Formula	Case	Functional	Remark	Result
F-43m InSb containing 9.0×10²⁰ cm⁻³ of Sn_In defects (6.25% of In sites)	without spin-orbit coupling, r2SCAN+rVV10 cell size and shape kept as before doping, periodically spaced neutral dopants	LAK on r2SCAN geometries	not checked against measurements; the sampled k-points may miss some valleys	Fermi level above the conduction band edge 0.941 eV
Zn₂SnO₄ (P₄₁₂₂) with 3.12% of the Zn atoms replaced by Si (7.7×10²⁰ cm⁻³)	charge-neutral periodic doping, site bonded to 4 oxygen atoms, cell fixed to the undoped r2SCAN lattice, dopant site symmetry 2, no spin-orbit interaction	LAK on r2SCAN geometries	not checked against measurements; another form is close in energy, and other methods may prefer it	Fermi level above the conduction band edge (undoped host with as many electrons in jellium) 1.366 eV
cubic BN (F-43m) with Se on 6.25% of the N sites (5.3×10²¹ cm⁻³)	periodic array of neutral dopants, at the undoped r2SCAN lattice, no spin-orbit coupling	HSE06 on r2SCAN geometries	not checked against measurements	Fermi level above the conduction band edge (undoped host with as many electrons in jellium) 1.209 eV
wurtzite CdS (P63mc) with Al on 2.78% of the Cd sites (5.5×10²⁰ cm⁻³)	periodic array of neutral dopants, at the undoped r2SCAN+rVV10 lattice, no spin-orbit coupling	r2SCAN meta-GGA	not checked against measurements	Fermi level above the conduction band edge (undoped host with as many electrons in jellium) 0.950 eV
diamond (Fd-3m) with 1.56% of the C atoms replaced by As (2.8×10²¹ cm⁻³)	periodic dopants in charge state q = 0, undoped lattice parameters from r2SCAN, w/o SOC	HSE06 on r2SCAN geometries	not checked against measurements	Fermi level above the conduction band edge (undoped host with as many electrons in rigid bands) 0.431 eV; density of states at the Fermi level (undoped host with as many electrons in rigid bands) 1e+22 per eV per cm³
GaP (F-43m) with Si on 3.12% of the Ga sites (7.7×10²⁰ cm⁻³)	periodic array of neutral dopants, at the undoped r2SCAN lattice, no spin-orbit coupling	HSE06 on r2SCAN geometries	not checked against measurements	Fermi level above the conduction band edge (undoped host with as many electrons in rigid bands) 0.228 eV; density of states at the Fermi level (undoped host with as many electrons in rigid bands) 5.3e+21 per eV per cm³
anatase TiO2 (I41/amd) with H on 1.56% of the O sites (9.1×10²⁰ cm⁻³)	periodic array of neutral dopants, at the undoped r2SCAN lattice, no spin-orbit coupling	r2SCAN meta-GGA	not checked against measurements	Fermi level above the conduction band edge (undoped host with as many electrons in jellium) 0.317 eV
Zn₂SnO₄ (P₄₁₂₂), with 6.25% of Zn replaced by In (1.5 × 10^21 cm^-3)	charge-neutral periodic doping, site bonded to 6 oxygen atoms, cell fixed to the undoped r2SCAN lattice, dopant site symmetry 2, no spin-orbit interaction	HSE06 on r2SCAN geometries	not checked against measurements; another form is close in energy, and other methods may prefer it	Fermi level above the conduction band edge (undoped host with as many electrons in rigid bands) 1.385 eV; density of states at the Fermi level (undoped host with as many electrons in rigid bands) 2.2e+21 per eV per cm³
InN (space group P6_3mc) doped with 8.9×10²⁰ cm⁻³ of Sn replacing 2.78% of the In atoms	periodic dopants in charge state q = 0, undoped lattice parameters from r2SCAN, w/o SOC	HSE06 on r2SCAN geometries	not checked against measurements	Fermi level above the conduction band edge 1.593 eV
Si_Zn-doped MgZnO₂ (Pmc21) at 6.25% site fraction, 1.3×10²¹ Si/cm³	non-SOC calculation, ordered alloy host at its undoped r2SCAN lattice constants, periodic neutral impurity array	HSE06 on r2SCAN geometries	not checked against measurements	Fermi level above the conduction band edge (undoped host with as many electrons in jellium) 1.690 eV
BP (space group F-43m) doped with C to 1.3×10²¹ cm⁻³ (3.12% substitution of B)	periodic dopants in charge state q = 0, undoped lattice parameters from r2SCAN, w/o SOC	LAK on r2SCAN geometries	not checked against measurements	Fermi level above the conduction band edge (undoped host with as many electrons in jellium) 0.297 eV
F-43m ZnTe containing 2.8×10²⁰ cm⁻³ of Al_Zn defects (1.56% of Zn sites)	without spin-orbit coupling, r2SCAN+rVV10 cell size and shape kept as before doping, periodically spaced neutral dopants	r2SCAN meta-GGA	not checked against measurements; the sampled k-points may miss some valleys	Fermi level above the conduction band edge (undoped host with as many electrons in jellium) 0.485 eV
F-43m InSb containing 9.0×10²⁰ cm⁻³ of Si_In defects (6.25% of In sites)	without spin-orbit coupling, r2SCAN+rVV10 cell size and shape kept as before doping, periodically spaced neutral dopants	TASK on r2SCAN geometries	not checked against measurements; the Fermi level is uncertain; the sampled k-points may miss some valleys	Fermi level above the conduction band edge 1.132 eV
β polymorph of Ga₂O₃ (C2/m) with 6.3×10²⁰ titanium atoms per cm³ in place of 1.67% of its gallium atoms	neutral dopants periodically arranged on sites with 6-fold oxygen coordination, undoped lattice constants from r2SCAN, SOC omitted	r2SCAN meta-GGA	not checked against measurements; dopant states pin the Fermi level, so the carrier count is an estimate	Fermi level above the conduction band edge (undoped host with as many electrons in rigid bands) 0.317 eV; density of states at the Fermi level (undoped host with as many electrons in rigid bands) 6.2e+20 per eV per cm³
InAlP2 (P-4m2) with Se on 1.56% of the P sites (3.4×10²⁰ cm⁻³)	ordered alloy, periodic array of neutral dopants, at the undoped r2SCAN lattice, no spin-orbit coupling	LAK on r2SCAN geometries	not checked against measurements; the sampled k-points may miss some valleys	Fermi level above the conduction band edge 0.165 eV
bulk ZnO (P63mc) in which arsenic occupies 6.25% of the zinc positions (impurity density 2.6×10²¹ cm⁻³)	periodic neutral dopants, r2SCAN lattice of the undoped material, dopant site symmetry m, SOC not included	TASK on r2SCAN geometries	not checked against measurements	Fermi level above the conduction band edge (undoped host with as many electrons in rigid bands) 1.711 eV; density of states at the Fermi level (undoped host with as many electrons in rigid bands) 3.2e+21 per eV per cm³
In₂O₃ (Ia-3) doped with tellurium to 9.5×10²⁰ cm⁻³ (3.12% of the indium sites)	charge-neutral periodic doping, site bonded to 6 oxygen atoms, cell fixed to the undoped r2SCAN lattice, dopant site symmetry 3, no spin-orbit interaction	HSE06 on r2SCAN geometries	not checked against measurements; another form is close in energy, and other methods may prefer it	Fermi level above the conduction band edge 0.966 eV
CdS:I (wurtzite, P63mc) with I_S on 6.25% of the S sublattice, 1.2×10²¹ cm⁻³	without spin-orbit coupling, r2SCAN+rVV10 cell size and shape kept as before doping, periodically spaced neutral dopants	TASK on r2SCAN geometries	not checked against measurements	Fermi level above the conduction band edge (undoped host with as many electrons in jellium) 1.227 eV
Zn2SnO4 (P4122) with H on 1.56% of the O sites (7.7×10²⁰ cm⁻³)	periodic array of neutral dopants, site beside 3 Zn and 1 Sn, at the undoped r2SCAN lattice, site symmetry 1, no spin-orbit coupling	TASK on r2SCAN geometries	not checked against measurements	Fermi level above the conduction band edge (undoped host with as many electrons in jellium) 0.893 eV
ZnO (P63mc) with Br on 1.39% of the O sites (5.9×10²⁰ cm⁻³)	periodic array of neutral dopants, at the undoped r2SCAN lattice, no spin-orbit coupling	LAK on r2SCAN geometries	not checked against measurements	Fermi level above the conduction band edge (undoped host with as many electrons in rigid bands) 0.835 eV; density of states at the Fermi level (undoped host with as many electrons in rigid bands) 1.4e+21 per eV per cm³
F-43m InSb containing 2.3×10²⁰ cm⁻³ of Se_Sb defects (1.56% of Sb sites)	without spin-orbit coupling, r2SCAN+rVV10 cell size and shape kept as before doping, periodically spaced neutral dopants	r2SCAN meta-GGA	not checked against measurements	Fermi level above the conduction band edge (undoped host with as many electrons in rigid bands) 0.842 eV; density of states at the Fermi level (undoped host with as many electrons in rigid bands) 1.9e+21 per eV per cm³
Mo_Mg-doped MgZnO₂ (Pmc21) at 6.25% site fraction, 1.3×10²¹ Mo/cm³	ordered alloy, periodic array of neutral dopants, at the undoped r2SCAN lattice, site symmetry 1, no spin-orbit coupling	r2SCAN meta-GGA	not checked against measurements; another form is close in energy, and other methods may prefer it	Fermi level above the conduction band edge (undoped host with as many electrons in rigid bands) 1.096 eV; density of states at the Fermi level (undoped host with as many electrons in rigid bands) 2.3e+21 per eV per cm³
F-43m CdTe containing 9.0×10²⁰ cm⁻³ of Al_Cd defects (6.25% of Cd sites)	without spin-orbit coupling, r2SCAN+rVV10 cell size and shape kept as before doping, periodically spaced neutral dopants	TASK on r2SCAN geometries	not checked against measurements	Fermi level above the conduction band edge (undoped host with as many electrons in rigid bands) 1.025 eV; density of states at the Fermi level (undoped host with as many electrons in rigid bands) 5.3e+21 per eV per cm³
hydrogen-doped cubic SrTiO₃ (space group Pm-3m), 1.23% O-site substitution, 6.2×10²⁰ cm⁻³	periodic dopants in charge state q = 0, undoped lattice parameters from r2SCAN, w/o SOC	LAK on r2SCAN geometries	not checked against measurements	Fermi level above the conduction band edge (undoped host with as many electrons in jellium) 0.109 eV
wurtzite CdSe (P63mc) with Al on 6.25% of the Cd sites (1.1×10²¹ cm⁻³)	periodic array of neutral dopants, at the undoped r2SCAN+rVV10 lattice, no spin-orbit coupling	LAK on r2SCAN geometries	not checked against measurements	Fermi level above the conduction band edge (undoped host with as many electrons in rigid bands) 1.420 eV; density of states at the Fermi level (undoped host with as many electrons in rigid bands) 2.1e+21 per eV per cm³
InAlP₂ (P-4m2) with 6.25% of the P sites occupied by Se (1.4×10²¹ cm⁻³)	non-SOC calculation, ordered alloy host at its undoped r2SCAN lattice constants, periodic neutral impurity array	LAK on r2SCAN geometries	not checked against measurements; the sampled k-points may miss some valleys	Fermi level above the conduction band edge (undoped host with as many electrons in jellium) 0.355 eV
crystalline InGaZnO₄ (R3m) containing 7.7×10²⁰ cm⁻³ of substitutional La on 6.25% of the Zn positions	Ga and Zn ordered into separate layers, periodic impurities in the neutral charge state, lattice vectors from r2SCAN before doping, SOC off	LAK on r2SCAN geometries	not checked against measurements	Fermi level above the conduction band edge 0.945 eV
AlP (space group F-43m) doped with S to 1.5×10²¹ cm⁻³ (6.25% substitution of P)	periodic dopants in charge state q = 0, undoped lattice parameters from r2SCAN, w/o SOC	r2SCAN meta-GGA	not checked against measurements	Fermi level above the conduction band edge (undoped host with as many electrons in rigid bands) 0.517 eV; density of states at the Fermi level (undoped host with as many electrons in rigid bands) 5.4e+21 per eV per cm³
InAlP₂ (P-4m2) with 3.12% of the P sites occupied by Te (6.8×10²⁰ cm⁻³)	non-SOC calculation, ordered alloy host at its undoped r2SCAN lattice constants, periodic neutral impurity array	HSE06 on r2SCAN geometries	not checked against measurements; the sampled k-points may miss some valleys	Fermi level above the conduction band edge 0.305 eV
2H-CdSe (P6₃mc) with I substituting for 2.78% of the Se, 4.9×10²⁰ cm⁻³	without spin-orbit coupling, r2SCAN+rVV10 cell size and shape kept as before doping, periodically spaced neutral dopants	r2SCAN meta-GGA	not checked against measurements	Fermi level above the conduction band edge (undoped host with as many electrons in rigid bands) 1.096 eV; density of states at the Fermi level (undoped host with as many electrons in rigid bands) 1.1e+21 per eV per cm³
GaAlAs2 (P-4m2) with Te on 3.12% of the As sites (6.8×10²⁰ cm⁻³)	ordered alloy, periodic array of neutral dopants, at the undoped r2SCAN lattice, no spin-orbit coupling	HSE06 on r2SCAN geometries	not checked against measurements; the sampled k-points may miss some valleys	Fermi level above the conduction band edge (undoped host with as many electrons in jellium) 0.395 eV
α-Ga2O3 (R-3c) with H on 1.04% of the O sites (6.5×10²⁰ cm⁻³)	periodic array of neutral dopants, at the undoped r2SCAN lattice, no spin-orbit coupling	LAK on r2SCAN geometries	not checked against measurements; the Fermi level is uncertain	Fermi level above the conduction band edge 0.786 eV